We ran vdW-DF-cx on a sheet of HfVTe4 (P2/m) (1 layer) and found that its workfunction is 4.9 eV.
When a (001)-oriented slab of Au-Ni-Sn compound AuNiSn (≈12 Å thick, Sn → Sb substitution at the outermost Sn sites) is calculated with AM05, the workfunction is 4.5 eV.
When the (010) facet of ordered NiGe₀.₅Si₀.₅ (Pmc2₁) (11.2 Å thick film) is calculated with DFT-LDA, the workfunction is 4.5 eV.
We ran r2SCAN meta-GGA on the (11-20) surface of CoAgCu (P3m1) (4.0 Å film) (remark: not the ground state) and found that its workfunction is 4.3 eV.